DFT results

cubic KBa2IO6 (space group No. 225) by r2SCAN → magnetic moment 0.0 μB/atom
tetragonal LiSc4O5 (space group No. 87) by r2SCAN → magnetic moment 0.0 μB/atom